First-principles data

crystal & space group & system & functional & remark & highest optical phonon frequency at Γ [cm⁻¹] \\
\hline
NiSnF6 & R-3, #148 & - & PBEsol & without LO-TO splitting & 574 \\
InB2N2P & I-4m2, #119 & - & PBEsol & without LO-TO splitting & 863 \\
RuAl2 & Fddd, #70 & - & PBEsol & without LO-TO splitting & 470 \\
Pb5C4Ge & I-4m2 & -0.5% biaxial strain in the (001) plane & PBEsol & without LO-TO splitting & 514 \\
Cd2Ag3 & Immm, #71 & -1.5% uniaxial strain along [001] & PBEsol & without LO-TO splitting & 150 \\
Hg3In3As2PSe3 & Cm, #8 & - & r2SCAN & without LO-TO splitting & 314 \\
Rb2InBi & Cmcm, #63 & - & r2SCAN & without LO-TO splitting & 113 \\
TiCu5 & Cmmm, #65 & on the lattice of TiPt5 & r2SCAN & without LO-TO splitting & 175 \\
ordered In0.375Ga0.625Sb & P3m1, #156 & - & PET-OMat-S (machine-learned potential) & without LO-TO splitting & 202 \\
TaZrCrRu & P4mm, #99 & - & r2SCAN & without LO-TO splitting & 264 \\
ordered Ag2Si0.5Ge0.5S3 & Cm, #8 & - & MACE-MPA-0 (machine-learned potential) & without LO-TO splitting & 522 \\
ordered HfTa0.5Nb0.5N2 & P3m1, #156 & - & MACE-MPA-0 (machine-learned potential) & without LO-TO splitting & 624 \\
LiNbO3-type ZnGeO3 & R3c & +1.8% shear strain between [1-100] and [11-20] & r2SCAN & without LO-TO splitting & 752 \\
CaCo2P2 & I4/mmm & - & PBEsol & without LO-TO splitting & 375 \\
1T-SnSe2 & P-3m1 & +3.38% shear strain between [11-20] and [0001] & rVV10 & doubtful: it relaxed to a cell whose proportions differ from the given one's by over 8%; without LO-TO splitting & 221 \\
Hf2AlN3 & Immm, #71 & - & PET-OMat-S (machine-learned potential) & without LO-TO splitting & 644 \\